At the HSE06 level, interstitial oxygen in amorphous indium gallium zinc oxide (In:Ga:Zn = 3:1:1) (at a site where it rests at charge 0 as a peroxide ion, with O bonded to In at 2.16 Å, In at 2.26 Å, In at 2.42 Å, and O bonded to In at 2.23 Å, In at 2.30 Å, In at 2.35 Å) (remark: a learned potential made the glass; not checked against measurements, and a related check on crystals missed; a single hole may be bound too weakly; one site in one model) shows a correlation energy U of -0.79 eV.
According to HSE06 on r2SCAN geometries, a Zn atom (neighbours O at 1.92, 1.93 and 2.00 Å; H at 1.67 Å; nearest metal Zn at 2.69 Å; 1.67 Å from the defect) at interstitial H (charge 0; as H on metal; nearest metals Zn at 1.7 Å, Zn at 1.9 Å, Ga at 3.1 Å, Zn at 3.4 Å and Ga at 3.6 Å) in amorphous gallium zinc oxide with an atomic Ga:Zn ratio of 1:1 (remark: a learned potential made the glass; the structure isn't a minimum in HSE06; the isotropic part lacks core polarization; this form is never the stable one in HSE06) has a contact hyperfine coupling to the Zn-67 nucleus of 36.8 MHz, a ⁶⁷Zn hyperfine tensor eigenvalue closest to zero of 21.5 MHz, a principal ⁶⁷Zn HFCC (middle in magnitude) of 29.2 MHz and a largest-magnitude ⁶⁷Zn A-tensor principal component of 59.8 MHz.